When the gas-phase reaction Se(OEt)2 → Se(OH)(OEt) + C2H4 is calculated with CCSD(T)//PBE0-D3(BJ) (remark: not checked against measurements), the molar enthalpy of reaction, Δ_rH_m, at 298 K is 64.6 kJ/mol.
We ran optB88-vdW//PBE0-D3(BJ) on the gas-phase reaction AlH(CH3)F → Al(CH3)F + H (remark: not checked against measurements) and found that its 298 K enthalpy of reaction is 342.9 kJ/mol.
When the gas-phase reaction SiBr2I2 → SiBr2 + I2 is calculated with ωB97M(2)//PBE0-D3(BJ) (remark: not checked against measurements), the 298 K enthalpy of reaction is 278.6 kJ/mol.
We ran CCSD(T)//ωB97X-D3(BJ) on gas-phase ligand exchange between AlF3 and Al(CH3)2Cl to form AlClF2 and Al(CH3)2F (remark: not checked against measurements) and found that its H(products) − H(reactants) at 298 K is 1.3 kJ/mol.
We ran PW6B95-D3(BJ)//ωB97X-D3(BJ) on gas-phase ligand exchange between HfCl4 and SiH(CH3)3 to form HfHCl3 and SiCl(CH3)3 (remark: not checked against measurements) and found that its H(products) − H(reactants) at 298 K is 86.2 kJ/mol.
When the gas-phase insertion TaI5 + SiF2 → Ta(SiF2I)I4 is calculated with PBE0-D3(BJ)//ωB97X-D3(BJ) (remark: the same calculation in ωB97M-V missed its lab check on transition metals' reaction enthalpies; the bond is only partly broken in the product), the H(products) − H(reactants) at 298 K is -136.4 kJ/mol.
We ran PBE0-D3(BJ)//ωB97X-D3(BJ) on the gas-phase reaction Ru(EtCp)(dmpd) + C6H5OH → Ru(OC6H5)(dmpd) + EtCpH (second reactant: a molecular model of a phenolic hydroxyl; surface modeled: an oxidised carbon mask, or a resist; EtCpH: 1-ethylcyclopentadiene, dmpd: 2,4-dimethylpentadienyl) (remark: not checked against measurements) and found that its H(products) − H(reactants) at 298 K is 196.2 kJ/mol.
When the gas-phase reaction cyclo[C(CH2CH3)(SiH3)CHCHCHCH] → cyclo[CH(CH2CH3)CHCHCHCH] + SiH2 is calculated with ωB97M(2)//PBE0-D3(BJ) (remark: not checked against measurements), the 298 K enthalpy of reaction is 246.4 kJ/mol.
When the gas-phase reaction Mo(OiPr)6 + H2O → Mo(OH)(OiPr)5 + iPrOH is calculated with ωB97M-V//PBE0-D3(BJ) (remark: not checked against measurements), the molar enthalpy of reaction, Δ_rH_m, at 298 K is 18.4 kJ/mol, the reaction free energy at 298 K and 1 bar is 6 kJ/mol, the reaction free energy at 500 K and 1 bar is -4 kJ/mol and the reaction free energy at 700 K and 1 bar is -15 kJ/mol.
We ran rev-vdW-DF2//PBE0-D3(BJ) on the gas-phase reaction AlH2(CH3O) → AlH3 + HCHO (remark: the same calculation in ωB97M-V missed its lab check) and found that its 298 K enthalpy of reaction is 215.9 kJ/mol.
We ran ωB97M-V//PBE0-D3(BJ) on the gas-phase reaction Co(CO)3(NO) → Co(CO)2(NO) + CO (remark: this method missed its lab check; spin-contaminated) and found that its 298 K enthalpy of reaction is 116.7 kJ/mol.
We ran r2SCAN+rVV10//PBE0-D3(BJ) on the gas-phase reaction CFCOH → CHF + CO (remark: not checked against measurements) and found that its 298 K enthalpy of reaction is 70.7 kJ/mol.
We ran PBE0-D3(BJ) on the gas-phase reaction GaH2(SiMe3) → GaH + SiHMe3 (remark: not checked against measurements) and found that its molar enthalpy of reaction, Δ_rH_m, at 298 K is 71.3 kJ/mol and its entropy of reaction, ΔS_rxn (T = 298 K, P = 1 bar) is 116 J/(mol K).
When gas-phase ligand exchange between MoO2F2 and AlH3 to form MoH(O)2F and AlH2F is calculated with ωB97M-V//ωB97X-D3(BJ) (remark: not checked against measurements), the H(products) − H(reactants) at 298 K is -66.5 kJ/mol, the reaction Gibbs free energy (T = 100 °C, p = 1 bar) is -74.2 kJ/mol, the reaction Gibbs free energy (T = 200 °C, p = 1 bar) is -76.2 kJ/mol, the reaction Gibbs free energy (T = 300 °C, p = 1 bar) is -78.1 kJ/mol and the reaction Gibbs free energy (T = 400 °C, p = 1 bar) is -80.0 kJ/mol.
When the gas-phase abstraction Al(CH3CH(CH3)O)(CH3)2 + CH3 → Al(CH3CH(CH2)O)(CH3)2 + CH4 is calculated with PW6B95-D3(BJ)//ωB97X-D3(BJ), the H(products) − H(reactants) at 298 K is -13.9 kJ/mol.
When the gas-phase reaction BH2N(C(CH3)(NCH(CH3)2))(CH(CH3)2) → BH2N(C(CH3)(NCH(CH3)2))(CHCH3) + CH3 is calculated with ωB97M-V//PBE0-D3(BJ) (remark: not checked against measurements), the 298 K enthalpy of reaction is 324.7 kJ/mol.
We ran optB88-vdW//PBE0-D3(BJ) on the gas-phase reaction CH3N(CH3)CH2CHNCH3 → CH3N(CH3)CH2CHN + CH3 (remark: not checked against measurements) and found that its 298 K enthalpy of reaction is 292.2 kJ/mol.
When the gas-phase reaction CH3CH(CH3)NCHCHNC(CH2)CH3 → CH3C(CH2)NCHCHNH + CH3CHCH2 is calculated with optB88-vdW//PBE0-D3(BJ) (remark: not checked against measurements), the 298 K enthalpy of reaction is 91.8 kJ/mol.
We ran r2SCAN-D4//PBE0-D3(BJ) on the gas-phase reaction Hf(iPr)4 → HfH(iPr)3 + propene (remark: not checked against measurements) and found that its molar enthalpy of reaction, Δ_rH_m, at 298 K is 110.4 kJ/mol.
When the homogeneous gas reaction GeH4 + OH → GeH3 + H2O (abstraction route) is calculated with CCSD(T)//ωB97X-D3(BJ), the H(products) − H(reactants) at 298 K is -134.3 kJ/mol.
We ran r2SCAN-D4//PBE0-D3(BJ) on the gas-phase reaction cyclo[C(CH(CH3)2)CH2CH2CH(CH3)CH2CH] → cyclo[C(CH(CH3)2)CH2CH2CH(CH3)CHCH] + H (remark: not checked against measurements) and found that its 298 K enthalpy of reaction is 320.8 kJ/mol.
When the gas-phase reaction SnH3(NHMe) → SnH2 + MeNH2 is calculated with ωB97M(2)//PBE0-D3(BJ) (remark: not checked against measurements), the molar enthalpy of reaction, Δ_rH_m, at 298 K is 70.2 kJ/mol.
We ran ωB97M(2)//PBE0-D3(BJ) on the gas-phase reaction SiH3(NEt2) → SiH2 + HNEt2 (remark: not checked against measurements) and found that its molar enthalpy of reaction, Δ_rH_m, at 298 K is 267.4 kJ/mol.
When the gas-phase reaction Hf(iBu)Cl3 → HfHCl3 + Me2C=CH2 is calculated with r2SCAN-D4//PBE0-D3(BJ) (remark: not checked against measurements), the molar enthalpy of reaction, Δ_rH_m, at 298 K is 124.4 kJ/mol.
When the gas-phase reaction Si(CH3)3(OH) → Si(CH3)2(OH) + CH3 is calculated with r2SCAN-D4//PBE0-D3(BJ) (remark: not checked against measurements), the 298 K enthalpy of reaction is 360.0 kJ/mol.
When the gas-phase reaction Hf(NHtBu)(NMe2)3 → Hf(NH2)(NMe2)3 + Me2C=CH2 is calculated with ωB97M(2)//PBE0-D3(BJ) (remark: not checked against measurements), the molar enthalpy of reaction, Δ_rH_m, at 298 K is 74.5 kJ/mol.
We ran ωB97M(2)//PBE0-D3(BJ) on the gas-phase reaction SiH3(CF3) → SiH2 + CHF3 and found that its molar enthalpy of reaction, Δ_rH_m, at 298 K is 201.4 kJ/mol.
When the gas-phase protolysis Mo(CH2CHCH2)Cp(CO)2 + HCl → Mo(CH2CHCH2)Cl(CO)2 + CpH is calculated with PBE0-D3(BJ)//ωB97X-D3(BJ) (remark: the same calculation in ωB97M-V missed its lab check on transition metals' reaction enthalpies), the H(products) − H(reactants) at 298 K is 109.9 kJ/mol.
When the gas-phase silylation reaction CuI + Si2H6 → Cu(SiH3) + SiH3I is calculated with r2SCAN-D4//ωB97X-D3(BJ) (remark: not checked against measurements), the H(products) − H(reactants) at 298 K is 17.1 kJ/mol.
We ran CCSD(T)//PBE0-D3(BJ) on the gas-phase reaction Zn(C2H5)(acac) → Zn(acac) + C2H5 (acac: acetylacetonate) (remark: not checked against measurements) and found that its 298 K enthalpy of reaction is 295.1 kJ/mol.
When the gas-phase reaction SiBr4 + HF → SiFBr3 + HBr is calculated with ωB97M-V//PBE0-D3(BJ), the molar enthalpy of reaction, Δ_rH_m, at 298 K is -54.4 kJ/mol, the reaction free energy at 298 K and 1 bar is -59 kJ/mol, the reaction free energy at 500 K and 1 bar is -63 kJ/mol and the reaction free energy at 700 K and 1 bar is -67 kJ/mol.
We ran ωB97M-V//ωB97X-D3(BJ) on the gas-phase protolysis Cu(acac)2 + N2H4 → Cu(NH2NH)(acac) + Hacac (Hacac: acetylacetone (enol), acac: acetylacetonate) (remark: this method missed its lab check on transition metals' reaction enthalpies) and found that its H(products) − H(reactants) at 298 K is 69.8 kJ/mol, its reaction Gibbs free energy (T = 100 °C, p = 1 bar) is 52.3 kJ/mol, its reaction Gibbs free energy (T = 200 °C, p = 1 bar) is 47.1 kJ/mol, its reaction Gibbs free energy (T = 300 °C, p = 1 bar) is 41.8 kJ/mol and its reaction Gibbs free energy (T = 400 °C, p = 1 bar) is 36.4 kJ/mol.